| crystal | case | functional | remark | result |
|---|---|---|---|---|
| amorphous SiO2 with 4.1 OH per nm² | etch step (*O)3Si(OH) + HF(g) → (*O)2SiF(OH) + *OH (HF breaking the Si-O back bond, with a neighbouring group of the surface as the proton's relay), at a site where one Si atom starts bonded to O at 1.59, O at 1.61, O at 1.64, O at 1.65 Å, 1.45 nm² cell | r2SCAN+rVV10 | this method missed its lab check on barriers; one patch of a glass that a learned potential made; one site of one small amorphous model; the surface is metastable, as it has a lower form | Ea from the adsorbed state 0.98 eV; relative energy of the transition state, with the separated reactants as zero 0.20 eV; transition-state energy relative to the final state, ETS − EFS 1.52 eV |
| H-covered Si(001)-(2×1) with rebonded SB step edges, apart from the reacting sites | reaction SiCl4(g) → SiCl3* + Cl* (dissociative adsorption) at the two atoms of the upper terrace's last dimer (bare Si and bare Si), 4.73 nm² surface cell | HSE06-D3(BJ)//r2SCAN+rVV10 | r2SCAN+rVV10 missed its lab check on barriers; a barrierless path may exist | Ea from the adsorbed state 0.42 eV; ΔE‡ measured from the infinitely separated reactants -0.13 eV; reverse barrier height Eb,rev 2.54 eV; ΔE‡_overall, largest rise from any state to a subsequent one 0.42 eV |